{"compound": "OH-terminated m-HfO₂(001) (7.6 bridging OH nm⁻²)", "system": "intact adsorbed acetic acid, at a coverage of 0.95/nm²", "method": "r2SCAN on r2SCAN+rVV10 geometries", "remark": "at best metastable, as a reacted form is lower", "E_vac(with adsorbate) − E_vac(without adsorbate) [eV]": -0.57}